Simulation summary

According to PBE, Hf2CaBaO6 (space group I4mm) has an average volume per atom of 14.4 Å3/atom.
At the revPBE level, SnInAu2Li4 (space group R3m) shows an average volume per atom of 18.0 Å3/atom.
At the MACE-MPA-0+D3(BJ) (machine-learned potential) level, PbSiPAs (space group R3m) shows an average volume per atom of 26.4 Å3/atom.
According to PBE, Al2BiLuO6 (space group Fm-3m) has an average volume per atom of 10.4 Å3/atom.
According to PET-OMat-S (machine-learned potential), Au3CuSn4 (space group P-3m1) has an average volume per atom of 22.7 Å3/atom.
At the PET-OMAD-S (machine-learned potential) level, ScInN2 (space group Pna21) shows an average volume per atom of 14.8 Å3/atom.
According to PBEsol, Ga2NP (space group Cm) (ε_[100] = -1%, uniaxial) has an average volume per atom of 15.2 Å3/atom.
According to EAM (force field), Ti3Al5 (space group Pmmm) has an average volume per atom of 17.2 Å3/atom.
According to PBEsol, Rb2Ge2Cl3Br3 (space group P-4m2) has an average volume per atom of 30.0 Å3/atom.
According to MACE-MPA-0 (machine-learned potential), ZrTiO4 (space group P-4m2) has an average volume per atom of 11.1 Å3/atom.
According to LAK, Ge2SiC (space group P-4m2) (biaxial ε∥ = -2%, (100) plane) has an average volume per atom of 16.4 Å3/atom.
At the PBE level, SrFe3NiB (space group P6/mmm) shows an average volume per atom of 13.8 Å3/atom.
At the MACE-MPA-0 (machine-learned potential) level, AlInS3 (space group R3c) shows an average volume per atom of 19.8 Å3/atom.
According to PBEsol, Ru3SiGe4 (space group P3m1) (-2.25% biaxial strain in the (0001) plane) has an average volume per atom of 17.1 Å3/atom.
According to PET-OMat-S (machine-learned potential), Ti3ZrSi3Ge (space group Pm) (biaxial ε∥ = -0.8%, (001) plane) has an average volume per atom of 15.9 Å3/atom.
At the PET-OMat-S (machine-learned potential) level, Ge3Si7 (space group R3m) (+3% biaxial strain in the (0001) plane) shows an average volume per atom of 22.4 Å3/atom.